Simulation summary

Task: estimate the ωB97M-V/SMD//B3LYP-D4 result for the aqueous oxidation of the Si-Si bond of SiF3-SiF3 (a cluster model of silicon) by peracetic acid (3 extra explicit H2O, [etchant] = 1 M, multistep oxidation pathway) (remark: this method missed its lab check).
Answer: electronic energy of the reactant complex relative to the separated reactants -58.4 kJ/mol, electronic energy of the first transition state relative to the separated reactants (Si-O forms) -60.9 kJ/mol, electronic energy of the first intermediate relative to the separated reactants (with the bond whole) -77.6 kJ/mol, electronic energy of the second transition state relative to the separated reactants (Si-O forms) -60.5 kJ/mol, electronic energy of the second intermediate relative to the separated reactants (with the bond whole) -77.8 kJ/mol and electronic energy of the third transition state relative to the separated reactants (H transfer) -76.9 kJ/mol

Task: estimate the RPBE ΔSCF on r²SCAN+rVV10 geometries result for an F atom (bonded to Ta; one of 4 alike) of intact adsorbed TaF5 on Ru(0001) surface with a 1/4 ML p(2×2) oxygen adlayer in hcp hollow sites (adsorption density 0.99 nm⁻²) (remark: not checked against measurements).
Answer: core-level F 1s binding-energy shift (relative to F bonded to Ta in gaseous TaF5, a mean over 5 such atoms, after adding the adsorbate-free surface's work function) -3.37 eV

Q: What does r²SCAN+rVV10 give for OH/H-terminated GaN(101̄0) (OH on every top Ga, H on every top N) with 2.0 OH nm⁻² exchanged for F (surface unit cell of 0.99 nm²)?
A: The shift of the vacuum level from the unmodified surface (against the potential deep in the slab) is 0.47 eV.

Task: estimate the PBEsol on HSE06 geometries result for S substituting for O paired with Ag substituting for Zn in wurtzite zinc monoxide (charge 0, spin 1/2, about C3v symmetry, nucleus: Zn with 4 O at 1.95 to 2.01 Å, 2.95 Å from the atom with the most spin, mean of 3 alike) (remark: the isotropic part lacks core polarization).
Answer: isotropic ⁶⁷Zn hyperfine coupling a -3.17 MHz and axial ⁶⁷Zn hyperfine coupling b (A∥ = a + 2b) 0.50 MHz

Task: estimate the hybrid DFT (HSE06) result for Fe substituting for Sn in tetragonal rutile tin(IV) oxide (net spin moment: 4 μB for charge 0, 5 μB for charge -1).
Answer: transition level above valence band (0/-1) 0.93 eV and transition level below conduction band (0/-1) 1.93 eV

Task: estimate the r²SCAN+rVV10 result for a surface Si atom (bonded to 3 Si, and to Cl and W of the adsorbate; 0.6 Å below the adsorbate-free surface's top heavy atom; one of 2 alike) beside reacted WCl5 (split into Cl3W (on Si) and 2 × Cl (on Si)) on bare Si(100) slab with p(2×2) dimer buckling (adsorption density 0.85 nm⁻²) (remark: other products may be lower).
Answer: shortest bond length Si-Si 2.31 Å, longest bond length Si-Si 2.41 Å, bond length Si-Cl (to the adsorbate) 2.22 Å and bond length Si-W (to the adsorbate) 2.97 Å

Q: What does r²SCAN on r²SCAN+rVV10 geometries give for the reaction B-N + H2S → B-SH + H-N of one molecule with one B-N bond in amorphous BN with sp² bonding (one bond selected for low ETS, r = 1.41 Å, CN(attacked B) = 3 N, CN(leaving N) = 3 B, θ(B–N–B) = 112° and 123° relative to the bond) (remark: not checked against measurements; the glass is a bond-switching model)?
A: The energy of the molecule beside the bond before it reacts (relative to the free gas and the empty glass) is -0.09 eV.

Task: estimate the G0W0@ωB97X-D3(BJ)//ωB97X-D3(BJ) result for gaseous NbF4(NCO) (name: tetrafluoro(isocyanato)niobium) (remark: not checked against measurements).
Answer: binding energy of occupied level 13 (counted from the highest, with levels of like energy grouped) 19.1 eV, binding energy of occupied level 14 (counted from the highest, with levels of like energy grouped) 29.8 eV, binding energy of occupied level 15 (counted from the highest, with levels of like energy grouped) 35.3 eV, binding energy of occupied level 16 (counted from the highest, with levels of like energy grouped) 35.6 eV and binding energy of occupied level 17 (counted from the highest, with levels of like energy grouped) 36.7 eV

Q: What does DFT (r2SCAN) give for H_i in a-In-Sn-Zn-O (In:Sn:Zn = 1:1:1) (150-atom supercell, sample 5, EF at the CBM, referenced to ½H₂) (remark: a learned potential made the glass; the activation energy is too high, to judge by measurements on In-Ga-Zn oxides)?
A: The lowest formation energy plus long-range migration barrier (charge +1) is -0.15 eV.

Task: estimate the LAK on r²SCAN geometries result for a Zn atom (neighbours O at 2.00, 2.13 and 2.14 Å; H at 1.65 Å; nearest metal Zn at 2.81 Å; 1.65 Å from the defect) at an O vacancy holding one H (charge 0; as H on metal; the missing O was bonded to 1 Ga and 2 Zn; nearest metals Zn at 1.7 Å, Ga at 1.9 Å, Zn at 2.3 Å, Zn at 3.2 Å and Zn at 3.4 Å) in a-Ga-Zn-O (cation ratio Ga:Zn = 1:2) (remark: a learned potential made the glass; it may ionize in a larger cell; this form is never the stable one in HSE06).
Answer: net s spin on the atom (in its PAW sphere) -0.002 electrons, net p spin on the atom (in its PAW sphere) 0.013 electrons and net d spin on the atom (in its PAW sphere) 0.023 electrons

Q: What does r²SCAN on HSE06 geometries give for O on As's site next to interstitial H in zinc-blende GaAs in F-43m (charge +1, spin 1/2, about Cs symmetry) (remark: this charge is never the stable one)?
A: The net spin on all the As atoms is 0.26 electrons, the net spin on all the Ga atoms is 0.46 electrons, the net spin on all the H atoms is 0.22 electrons and the net spin on all the O atoms is 0.06 electrons.

Q: What does RPBE on r²SCAN+rVV10 geometries give for (001)-oriented polar orthorhombic HfO₂ (space group Pca2_1) between short-circuited (110)-oriented chromium electrodes (film thickness 8 cation planes, BCC Cr electrodes strained to the film, sharp interfaces, single domain, cubic fluorite reference for P) (remark: the same calculation in r2SCAN+rVV10 missed its lab check; the electrode is strained by up to 5.4%; sensitive to spin; includes any change in the interface's bonding)?
A: The change in the electron barrier on polarization switching (pointing away from the electrode minus toward it) is -0.16 eV.